DFT results

Crystal & Symmetry & System & Method & Result \\
\hline
InGaO3 II & - & (10-10) face, 5.8 Å slab & GGA-PBEsol & EA 5.00 eV \\
ordered SnS0.5Se0.5 & Pmc21 & two-dimensional (2D) nanosheet, 1 layer thick & LDA & cleaving energy 0.48 J/m^2 \\